First-principles data

YbFeO<sub>4</sub> (I4<sub>1</sub>/amd) was studied in r2SCAN+U, where its site-resolved magnetic moment (Yb) equals -0.94 Bohr magnetons and its site-resolved magnetic moment (Fe) equals 2.42 Bohr magnetons.
Within r²SCAN, CoNi<sub>2</sub>InN (P4/mmm) is found to have a site-resolved magnetic moment (Co) of 1.15 Bohr magnetons, a site-resolved magnetic moment (Ni) of 0.04 Bohr magnetons and a site-resolved magnetic moment (N) of 0.09 Bohr magnetons.
Within r2SCAN+U+rVV10, Tl3WBr2Cl6 (P-1) is found to have a site-resolved magnetic moment (W) of 0.67 Bohr magnetons.
Within r2SCAN+U+rVV10, Sr<sub>2</sub>MnO<sub>3</sub>Br (P4/nmm) is found to have a site-resolved magnetic moment (Mn) of 3.35 Bohr magnetons.
CaLaCoFeO<sub>6</sub> (Pc) was studied in r2SCAN+U, where its site-resolved magnetic moment (Co) equals 1.52 Bohr magnetons and its site-resolved magnetic moment (Fe) equals 3.78 Bohr magnetons.
Within r2SCAN+U, Cr<sub>3</sub>TeO<sub>8</sub> (P6<sub>3</sub>mc) is found to have a site-resolved magnetic moment (Cr) of 2.21 Bohr magnetons.
Within r2SCAN+U+rVV10, CrOBr<sub>2</sub> (Immm) is found to have a site-resolved magnetic moment (Cr) of 1.87 Bohr magnetons, a site-resolved magnetic moment (O) of -0.30 Bohr magnetons and a site-resolved magnetic moment (Br) of -0.05 Bohr magnetons.
Na<sub>2</sub>Mn<sub>2</sub>PaTe<sub>6</sub> (C2/m) was studied in r2SCAN+rVV10, where its site-resolved magnetic moment (Mn) equals 4.27 Bohr magnetons and its site-resolved magnetic moment (Pa) equals 0.33 Bohr magnetons.
Within r²SCAN, Li<sub>4</sub>CrPu<sub>3</sub>S<sub>8</sub> (R-3m) is found to have a site-resolved magnetic moment (Cr) of 3.10 Bohr magnetons and a site-resolved magnetic moment (Pu) of 4.66 Bohr magnetons.
Within r2SCAN+U, Li3FeP8O24 (C2) is found to have a site-resolved magnetic moment (Fe) of 4.09 Bohr magnetons.
MgCo<sub>4</sub>Zn<sub>8</sub> (I4/mmm) was studied in r²SCAN, where its site-resolved magnetic moment (Co) equals 1.51 Bohr magnetons.
LiCu3MnS4 (P-43m) was studied in r²SCAN, where its site-resolved magnetic moment (Cu) equals -0.13 Bohr magnetons, its site-resolved magnetic moment (Mn) equals 3.31 Bohr magnetons and its site-resolved magnetic moment (S) equals -0.06 Bohr magnetons.